| Crystal | System | Method | Remark | Lowest-formation-energy charge state across the whole amorphous InGaZnO4 band gap [e] |
|---|---|---|---|---|
| regular Ga atom (as a self-trapping site) near the interface of amorphous SiO2 on amorphous InGaZnO4 | at a depth of 2.0 Å in amorphous InGaZnO4 from interface 1, 4-fold coordinated by O | HSE | one site in one model; shallow levels aren't counted | 0.00 |